First-principles data

crystal & symmetry & system & experiment & method & remark & result \\
\hline
CaMg₅As₄ & No. 164 & at 600 kelvin & - & r2SCAN & - & lattice thermal conductivity (a) 1.2 W/(m K); lattice thermal conductivity (b) 1.2 W/(m K); lattice thermal conductivity (c) 1.1 W/(m K) \\
SbOF₃ & No. 2 & at 300 kelvin & - & r2SCAN+rVV10 & - & lattice thermal conductivity 1.5 W/(m K); isotopically pure lattice thermal conductivity 1.5 W/(m K); lattice thermal conductivity in 100 nm grains 1.2 W/(m K); lattice thermal diffusivity 0.71 mm²/s; isochoric heat capacity 2.11 MJ/(m³ K); heat capacity weighted anharmonic linewidth percent of frequency 3.2 \\
Rb₃FeS₃ & No. 14 & at 300 kelvin & - & r2SCAN+rVV10 & - & lattice thermal conductivity 0.40 W/(m K); isotopically pure lattice thermal conductivity 0.40 W/(m K); lattice thermal conductivity in 100 nm grains 0.37 W/(m K); lattice thermal diffusivity 0.30 mm²/s; isochoric heat capacity 1.32 MJ/(m³ K); heat capacity weighted anharmonic linewidth percent of frequency 6.7 \\
Ba3Al10TiO20 & C2/m & at 300 K & - & r2SCAN & - & lattice thermal conductivity 4.3 W/(m K); isotopically pure lattice thermal conductivity 4.3 W/(m K); lattice thermal conductivity in 100 nm grains 2.9 W/(m K); lattice thermal diffusivity 1.9 mm²/s; isochoric heat capacity 2.31 MJ/(m³ K); heat capacity weighted anharmonic linewidth percent of frequency 1.7 \\
K₃P₁₁ & No. 60 & at 300 kelvin & - & r2SCAN+rVV10 & - & lattice thermal conductivity 0.52 W/(m K); isotopically pure lattice thermal conductivity 0.52 W/(m K); lattice thermal conductivity in 100 nm grains 0.42 W/(m K); lattice thermal diffusivity 0.38 mm²/s; isochoric heat capacity 1.36 MJ/(m³ K); heat capacity weighted anharmonic linewidth percent of frequency 3.4 \\
HfRuIrAl & No. 216 & at 300 kelvin & - & r2SCAN & - & lattice thermal conductivity 20 W/(m K); isotopically pure lattice thermal conductivity 20 W/(m K); lattice thermal conductivity in 100 nm grains 10 W/(m K); lattice thermal diffusivity 7.9 mm²/s; isochoric heat capacity 2.51 MJ/(m³ K); heat capacity weighted anharmonic linewidth percent of frequency 0.39 \\
Gd₃CdAlS₇ & No. 173 & at 300 kelvin & - & r2SCAN & - & lattice thermal conductivity (a) 1.2 W/(m K); lattice thermal conductivity (b) 1.2 W/(m K); lattice thermal conductivity (c) 1.8 W/(m K) \\
Ca₃Ir(CN)₃ & No. 176 & at 300 kelvin & - & r2SCAN & - & lattice thermal conductivity 2.2 W/(m K); isotopically pure lattice thermal conductivity 2.2 W/(m K); lattice thermal conductivity in 100 nm grains 1.7 W/(m K); lattice thermal diffusivity 1.2 mm²/s; isochoric heat capacity 1.90 MJ/(m³ K); heat capacity weighted anharmonic linewidth percent of frequency 3.5 \\
Mg2ZnAs2 & P3m1 & at 300 K & - & r2SCAN & - & lattice thermal conductivity (a) 2.1 W/(m K); lattice thermal conductivity (b) 2.1 W/(m K); lattice thermal conductivity (c) 1.2 W/(m K) \\
RbBe₂(BO₃)F₂ (rubidium beryllium borate fluoride) & No. 155 & at 300 kelvin & - & r2SCAN & - & lattice thermal conductivity 3.5 W/(m K); isotopically pure lattice thermal conductivity 3.5 W/(m K); lattice thermal conductivity in 100 nm grains 3.2 W/(m K); lattice thermal diffusivity 1.7 mm²/s; isochoric heat capacity 2.07 MJ/(m³ K); heat capacity weighted anharmonic linewidth percent of frequency 4.1 \\
CdGeN₂ (cadmium germanium nitride) & No. 33 & at 600 kelvin & - & r2SCAN & - & lattice thermal conductivity (a) 10 W/(m K); lattice thermal conductivity (b) 12 W/(m K); lattice thermal conductivity (c) 12 W/(m K) \\
mitrofanovite Pt3Te4 & R-3m & at 600 K & - & r2SCAN+rVV10 & metallic, and in good metals electrons carry most of the heat; by r2SCAN, their part is 39 W/(m K) at 300 K; the lattice part leaves out scattering by electrons, so may be too high & lattice thermal conductivity 4.8 W/(m K); isotopically pure lattice thermal conductivity 4.8 W/(m K); lattice thermal conductivity in 100 nm grains 3.5 W/(m K); lattice thermal diffusivity 2.8 mm²/s; isochoric heat capacity 1.73 MJ/(m³ K); heat capacity weighted anharmonic linewidth percent of frequency 1.3 \\
ilmenite magnesium titanium trioxide & - & at 300 kelvin & thermal conductivity = 6.7 W/(m K) (ceramic, 298 K, 1.7% porosity) & r2SCAN & - & lattice thermal conductivity 12 W/(m K); isotopically pure lattice thermal conductivity 12 W/(m K); lattice thermal conductivity in 100 nm grains 7.6 W/(m K); lattice thermal diffusivity 4.1 mm²/s; isochoric heat capacity 2.95 MJ/(m³ K); heat capacity weighted anharmonic linewidth percent of frequency 1.8 \\
Ba₃HfF₁₀ & No. 63 & at 300 kelvin & - & r2SCAN & - & lattice thermal conductivity 0.91 W/(m K); isotopically pure lattice thermal conductivity 0.91 W/(m K); lattice thermal conductivity in 100 nm grains 0.86 W/(m K); lattice thermal diffusivity 0.39 mm²/s; isochoric heat capacity 2.32 MJ/(m³ K); heat capacity weighted anharmonic linewidth percent of frequency 6.8 \\
Mg₂TaN₃ & No. 36 & at 300 kelvin & - & r2SCAN & - & lattice thermal conductivity 34 W/(m K); isotopically pure lattice thermal conductivity 34 W/(m K); lattice thermal conductivity in 100 nm grains 14 W/(m K); lattice thermal diffusivity 15 mm²/s; isochoric heat capacity 2.25 MJ/(m³ K); heat capacity weighted anharmonic linewidth percent of frequency 0.59 \\
La₃BiO₃ & No. 12 & at 300 kelvin & - & r2SCAN & - & lattice thermal conductivity 2.2 W/(m K); isotopically pure lattice thermal conductivity 2.2 W/(m K); lattice thermal conductivity in 100 nm grains 1.6 W/(m K); lattice thermal diffusivity 1.3 mm²/s; isochoric heat capacity 1.67 MJ/(m³ K); heat capacity weighted anharmonic linewidth percent of frequency 3.5 \\